Simulation summary

Task: estimate the DFT-r2SCAN result for Y8Sc24N32Br (space group P1) (no spin).
Answer: V/N 12.4 A^3/atom

Task: estimate the DFT-PBEsol result for Ca3TeO6 (space group R-3, No. 148).
Answer: V/N 13.2 A^3/atom

Q: What does DFT-r2SCAN give for the Fe-Zn compound Fe3Zn (space group Cmmm, No. 65)?
A: The V/N is 12.2 A^3/atom.

Q: What does r²SCAN+rVV10 give for Ag2ZnSnSeS3 (space group Cm)?
A: The V/N is 23.3 A^3/atom.

Task: estimate the DFT-r2SCAN result for Tm3AsS2 (space group Immm, No. 71).
Answer: V/N 21.0 A^3/atom

Q: What does DFT-r2SCAN give for Bi3AsSe3 (space group R3m, No. 160)?
A: The V/N is 29.7 A^3/atom.

Q: What does DFT-r2SCAN give for the Ta-Mo-Fe compound Ta4MoFe (space group Cmmm, No. 65)?
A: The V/N is 16.4 A^3/atom.

Task: estimate the r²SCAN+rVV10 result for the Mg-Pd compound Mg5Pd3 (space group I4/mcm, No. 140).
Answer: V/N 17.4 A^3/atom